According to PBE+D2, the FeB-type titanium monosilicide(100) surface [Pnma, no. 62] (film thickness 6.5 Å) (remark: doubtful: it includes the strain energy of another functional's geometry) has a specific surface energy of 2.77 J/m².